formula  symmetry  case  functional  remark  result
decomposition of adsorbed MoO(C2H5)Cl2 to adsorbed MoOCl2 and adsorbed C2H5 on the Mo(110) surface  -  -  optB88-vdW//rev-vdW-DF2  the same calculation in rev-vdW-DF2 missed its lab check; the saddle is mainly another motion than the bond's breaking; further bonds break past the saddle  activation energy from the adsorbed reactant 0.32 eV
gaseous ZnH  -  name: zinc monohydride  ωB97X-D3(BJ)  -  vibrational zero-point energy 0.099 eV; harmonic wave number ν̃_harm 1596 1/cm
NiAs-type IrSn  P63/mmc  r2SCAN structure  r²SCAN + Boltzmann transport with a constant mean free path  not checked against measurements  transverse orbital magnetoresistance Δρ/ρ at Bλ = 100 T nm (averaged over three axes) 1.1 %; transverse orbital magnetoresistance Δρ/ρ at Bλ = 1000 T nm (averaged over three axes) 26 %; three-axis-averaged longitudinal orbital magnetoresistance at Bλ = 100 T·nm 0.48 %; three-axis-averaged longitudinal orbital magnetoresistance at Bλ = 1000 T·nm 10 %
amorphous phase of In-Ga-Zn-O with 2:3:1 cation stoichiometry  -  Ga atom (bonded to 4 O; 3.57 Å from the defect) at an O vacancy (charge +2; the missing O was bonded to 2 Ga and 1 Zn; nearest metals Zn at 1.6 Å, Ga at 2.4 Å, Ga at 2.7 Å, Zn at 3.5 Å and Ga at 3.5 Å)  LAK on r²SCAN geometries  such values missed their lab check; a learned potential made the glass; the sign means little, as η is near 1  nuclear quadrupole coupling constant C_Q of ⁷¹Ga -19.2 MHz
CuAl2  I4/mcm  randomly placed interstitial N atoms, 11.9 per 100 lattice sites, atoms at rest, averaged over directions  PBEsol + Kubo-Greenwood  not checked against measurements; a cell changed shape, which a film might not allow  residual resistivity ρ_0 80.1 micro-ohm cm; ratio of residual resistivity ρ_0 to defect content 6.7 μΩ cm per % of sites
clean α-Al2O3(0001) surface  -  surface O atom (bonded to 3 Al, and to Hf of the adsorbate; level with the adsorbate-free surface's top heavy atom) beside the adsorbed product of the step HfCl3* → HfCl2* + Cl* (earlier: HfCl4 dissociates at its bond to Cl), areal coverage of 0.73 per square nanometer  HSE06 ΔSCF on r²SCAN+rVV10 geometries  its lab check passed, but had no case like this; the product may have lower forms  O 1s BE (vs. E_vac of the adsorbate-free surface, one-point calibration to experiment) 536.69 eV; O 1s binding energy shift relative to the substrate peak 1.46 eV
β-trisilicon tetranitride  -  vacant silicon site adjacent to a germanium dopant on a silicon site, charge -2, on the N site with 3 Si at 1.73 Å, atom: N with 1 N at 1.49 Å, 1 Si at 1.76 Å and 1 Ge at 1.80 Å, part of the defect  r²SCAN ΔSCF  such values missed their lab check  N 1s XPS chemical shift vs. the mean of all nitrogen sites in the defect-free crystal 0.17 eV; initial-state component of the N 1s XPS chemical shift, referenced to the mean of all nitrogen sites in the defect-free crystal 0.40 eV; ΔE_B(N 1s) due to final-state effects (vs. site-averaged N in the pristine host) -0.23 eV
amorphous InGaZnO4  -  O vacancy (charge +1; the missing O was bonded to 1 Ga and 3 Zn; nearest metals Zn at 1.8 Å, Zn at 1.9 Å, Zn at 2.6 Å, Ga at 3.0 Å and In at 3.4 Å)  LAK on r²SCAN geometries  not checked against measurements; a learned potential made the glass; this form is never the stable one in HSE06  standard deviation of the full EPR spectrum due to In, Ga and H hyperfine splittings 7.4 mT; rms EPR linewidth ΔB_rms (whole pattern, In, Ga and H hyperfine structure, top-contributing nucleus left out) 5.8 mT; spin-density participation ratio normalised to a cell of about 170 atoms 0.047
aqueous oxidation of the Ge-Si bond of GeH2-Si on an edge of a ten-atom cage cut from silicon and capped with H, as on a (100) face, with Si elsewhere (a cluster model of SiGe) by HO2⁻  -  3 more waters included explicitly, 1 mol dm⁻³ etchant, oxidation proceeds stepwise  ωB97M-V/C-PCM//B3LYP-D4  this method missed its lab check  Gibbs energy change ΔG for forming the prereaction complex from the separated reactants at 25 °C 32.3 kJ/mol; Gibbs free energy of the first transition state (Si-O bond formation) relative to the separated reactants at 25 °C 34.8 kJ/mol; Gibbs energy of the uncleaved intermediate referenced to infinitely separated reactants at 25 °C 1.8 kJ/mol; Gibbs energy of the second transition state relative to the separated reactants (Ge-O forms, Ge-Si breaks and O-O breaks, 25 °C) 44.6 kJ/mol; Gibbs free energy of the product complex relative to the separated reactants at 25 °C -385.0 kJ/mol
CH3OH(ad) → CH3O(ad) + H(ad) on EtCp/Ru(0001) (EtCp precoverage 1.3 × 10¹⁴ cm⁻²)  -  1.59 nm² of surface per periodic cell  harmonic transition-state theory on rev-vdW-DF2  this method missed its lab check on clean surfaces' barriers  log10 of the forward rate constant in s⁻¹ at 200 °C 8.8; log10 of the forward rate constant in s⁻¹ at 300 °C 9.4; log10 of the forward rate constant in s⁻¹ at 400 °C 9.9; log10 of the reverse reaction rate per site in s⁻¹ at unit coverages and 300 °C 3.8
monolayer H-WTe2 on a polar monolayer of α-In2Se3  -  2×2 on √3×√3 cells, rotated by 30°, the polar layer strained to fit, the polar layer's dipole towards H-WTe2, which lies on its fourfold side  rev-vdW-DF2 with spin-orbit coupling  not checked against measurements  valence band maximum relative to the vacuum above (at K in the supercell's folded zone) -4.646 eV; fraction of the VBM probability density in layer 1 from the bottom 0.00 %; fraction of the VBM probability density in layer 2 from the bottom 100 %; E_CBM − E_vac (top-side vacuum, Γ of the supercell BZ) -4.316 eV; projected weight of the lowest-energy conduction band state on layer 1 from the bottom 82 %; projected weight of the lowest-energy conduction band state on layer 2 from the bottom 18 %
F/CoAl(110) adlayer system with atomic F on the mixed Al/Co termination  -  0.91 nm² of surface per periodic cell  r²SCAN+rVV10//rev-vdW-DF2  not checked against measurements; lies above a mixture of thinner and denser layers in rev-vdW-DF2; the slab's lower magnetic state isn't used  average formation energy per adsorbate with respect to F2 gas, 6.6 adsorbates/nm² -3.95 eV
free-standing (112) slab of tetragonal (P42/nmc) HfO2 with 8 cation layers  -  orientation given for a 3.6 × 3.6 × 5.2 Å bulk cell, 1×2 slab cell, adsorbate-free  PBEsol on r²SCAN+rVV10 geometries  not checked against measurements  polymorph energy of the bulk from which the slab was cut, measured from the monoclinic (P21/c) bulk 134.8 meV per cation
hydroxylated α-cristobalite SiO2(101) (single silanols, 4.9 OH/nm²)  -  O atom (in a molecule with no bond to the surface; bonded to C; accepting 2 H bonds from O) of intact adsorbed tBuCOOH, areal coverage of 0.61 per square nanometer  r²SCAN+rVV10  -  O-C bond distance 1.23 angstrom; shortest HB length r_HB (H to acceptor, accepted from O–H) 1.68 angstrom; Δz above the uppermost heavy atom of the adsorbate-free surface 1.2 angstrom
copper  Fm-3m, no. 225  B_i–Cl_Cu defect pair, periodic simulation cell of 108 sites  PBEsol on rescaled r²SCAN geometries  not checked against measurements; the lone B has another site of nearly the same energy  maximum binding energy among the configurations examined (attraction positive) 0.109 eV
CCN* → CN* + C* on Si-terminated TiSi2(111) in the C54 structure  -  -  harmonic transition-state theory on optB88-vdW//rev-vdW-DF2  the same calculation in rev-vdW-DF2 missed its lab check on barriers; the surface itself rearranges  log10 of the forward rate constant in s⁻¹ at 200 °C 4.2; log10 of the forward rate constant in s⁻¹ at 300 °C 5.9; log10 of the forward rate constant in s⁻¹ at 400 °C 7.0; log10 of the reverse reaction rate per site in s⁻¹ at unit coverages and 300 °C 9.5